Calculated properties

RbPrBeF6 (P21/m) was studied in r2SCAN shifted to the HSE06 gap, where its refractive index at 589 nm (at 56° from c) equals 1.46, its refractive index at 589 nm (at 33° from a) equals 1.47 and its refractive index at 589 nm (along b) equals 1.47.